DFT results

formula & symmetry & system & method & remark & result \\
\hline
1T-HfS2 & P-3m1 & Ni on Hf's site & DD-RSH-CAM & less sure for a partly filled d or f shell; a charge may not be stable; this method missed its lab check & (-1/0) level relative to the valence band maximum 0.37 eV; (-1/0) level's depth below the conduction band minimum 1.70 eV; (-2/-1) level relative to the valence band maximum 0.39 eV; (-2/-1) level's depth below the conduction band minimum 1.68 eV \\
GaAl$_3$P$_4$ & P-43m & Ag in an interstitial position ($\mathrm{Ag_{i}}$), an ordered alloy & r2SCAN with HSE06 band edges & a lower state may be missing; less sure for a partly filled d or f shell & (-1/+1) level relative to the valence band maximum 1.99 eV; (-1/+1) level's depth below the conduction band minimum 0.31 eV \\
InAl$_3$P$_4$ & P-43m & S replacing P (SP), an ordered alloy & DD-RSH-CAM + a hydrogenic model with r2SCAN's band mass & this method missed its lab check & (0/+1) level relative to the valence band maximum 2.47 eV; (0/+1) level's depth below the conduction band minimum 0.08 eV \\
sapphire (Al$_2$O$_3$) & - & vacancy–Hf complex (VAl–HfAl), in its lowest form at each charge & r²SCAN & not checked against measurements & (-1/0) level relative to the valence band maximum 0.84 eV; pressure coefficient of ε(0/-1) − E$_V$ 2 meV/GPa; pressure coefficient of the energy separation from the (0/-1) level up to the CBM 48 meV/GPa \\